IrRhAl₄ (space group No. 139), Li at the Rh position, substituted fraction x = 1/4 by DFT (PBE) → lattice constant a 6.078 Å, lattice constant c 5.597 Å, mean distance from the doped site to its 10 nearest neighbours 2.621 Å, change in volume per atom 0.228 %
WReO₆ (space group No. 123) by DFT (PBE) → lattice constant a 3.814 Å, lattice constant c 7.631 Å
Ga₃P₂As (space group No. 36), Zn at the Ga position (site 2 of 3), 8.33% Zn-doped by DFT (PBEsol) → lattice constant a 3.858 Å, lattice constant b 20.18 Å, lattice constant c 6.411 Å, mean distance from the doped site to its 4 nearest neighbours 2.370 Å, change in volume per atom -0.458 %
ordered Hg₀.₇₅Zn₀.₂₅Te (space group No. 215), Sb at the Te position, substituted fraction x = 1/16 by DFT (PBEsol) → lattice constant a 6.394 Å, mean distance from the doped site to its 4 nearest neighbours 2.680 Å, change in volume per atom -0.401 %